[r2SCAN meta-GGA] Mg2Rh4AlSi (P4/mmm): crystal density = 7.957 g/cc, mean NN distance = 2.583 Å, avg. distance from Si to its 8 NNs = 2.572 Å, avg. distance from Al to its 8 NNs = 2.617 Å
[r2SCAN meta-GGA] NbW3Co4Ge4 (Pm): crystal density = 12.15 g/cc, mean NN distance = 2.402 Å, a-axis lattice constant = 6.193 Å, b-axis length = 3.660 Å, lattice constant c = 7.058 Å, conventional unit cell angle β = 90.58 deg
[r2SCAN meta-GGA] Sr3Pd6Sn3AsP2 (Fmm2): crystal density = 7.320 g/cc, mean NN distance = 2.658 Å, a-axis lattice constant = 6.371 Å, b-axis length = 19.13 Å, lattice constant c = 10.38 Å, avg. distance from P to its 5 NNs = 2.474 Å
[HSE06 hybrid DFT] K2SBr6 (Fm-3m): crystal density = 3.452 g/cc, mean NN distance = 2.744 Å, a-axis lattice constant = 10.43 Å, mean nearest-neighbour (NN) separation for bromine = 2.474 Å